compound	symmetry	system	theory	remark	lattice thermal conductivity at 300 K (with only the defect's force-constant change) [W/(m K)]
3C-SiC	F-43m	Li on C's site, charge +1, 2 unpaired electrons, Li relaxed off the site, like an interstitial beside a vacancy, no free-carrier scattering, 1e20 defects/cm³	r2SCAN + T-matrix and Boltzmann transport	this method missed its lab check on dopants that give free carriers; the defect's scattering is probably a little low; leaves out scattering by the defect's spin or reorientation; may not be converged in the phonon mesh; rough, as a distortion around the defect is nearly unstable	105